Simulation summary

We ran vdW-DF-cx on La6Zn4CdSi (space group Cmmm) and found that its N(E) within ~0.4 eV of E_F is 0.888 states/eV per atom.
We ran hybrid DFT (HSE06) on tetragonal Fe2Ni9Pb (space group P4/mmm) and found that its N(E) within ~0.4 eV of E_F is 0.257 states/eV per atom, its spin polarization near the Fermi level is -0.47 % and its largest local magnetic moment (spin contribution) is 3.554 μ_B.
When trigonal Ge4Si5C3 (space group P3m1) (+0.8% isotropic strain within the (0001) plane) is calculated with r2SCAN-L, the N(E) within ~0.4 eV of E_F is 0.097 states/eV per atom.
When Co2BiSbO8 (space group Immm) is calculated with PBEsol+U, the N(E) within ~0.4 eV of E_F is 0.215 states/eV per atom.